Formula, Symmetry, System, Method, Remark, Result
"InGaZnO₄ (amorphous, surface OH: 6.9 nm⁻²)", -, "band of the umbrella of CH3 bonded to Si (2 modes per cell) at the reacting site after the step O-H* + O-SiMe2(NMe2)* → (O)2SiMe2* + HNMe2 (earlier: SiMe2(NMe2)2 binds at O-H and loses NMe2 as HNMe2), 1.2 nm² per periodic cell", r²SCAN+rVV10, "such values missed their lab check in r2SCAN+rVV10; one small patch, and a learned potential made the glass; the product may have lower forms", intensity-weighted band center in the harmonic approximation 1248 cm⁻¹; harmonic wavenumber ν̃ of the deuterated analogue (D instead of H) 993 cm⁻¹
Mg_1 on W(110), -, -, r²SCAN+rVV10, -, "adatom–W bond length (shortest) at the lowest-barrier diffusion transition state 2.76 Å; transition-state height above the clean surface's topmost atom, for the lowest-barrier hop 2.36 Å; Bader partial charge at the lowest-barrier hop's transition state 1.08 e; magnitude of the adatom's Hirshfeld spin moment at the transition state of the lowest-barrier hop 0.00 Bohr magnetons"
CH₃CH(CH₂)CH₃ group transfer from adsorbed Al(CH₃CH(CH₂)CH₃)F₂ to the Al-terminated Ni₂Al₃(101̄1) surface leaving adsorbed AlF₂, -, -, harmonic transition-state theory on RPBE//rev-vdW-DF2, -, "log10 k_f(200 °C) in s⁻¹ 4.6; log10 k_f(300 °C) in s⁻¹ 6.0; log10 k_f(400 °C) in s⁻¹ 7.0; log10 of the reverse reaction rate per site in s⁻¹ at unit coverages and 300 °C 7.9; log10 γ at 300 °C, γ = reaction probability per gas-surface collision 0.0"
α-aluminium oxide, "R3̄c, No. 167", "molybdenum on the aluminum site, charge -1, spin 1, about C3 symmetry, nucleus: Mo with 6 O at 2.10 to 2.12 Å, part of the defect and with the most spin", DD-PBE0 on HSE06 geometries, "transition-metal guests' couplings missed their lab check; the orbital term is left out, and may be large", A_iso(⁹⁵Mo) 109 MHz; anisotropic ⁹⁵Mo hyperfine constant b (A∥ = a + 2b) 14.6 MHz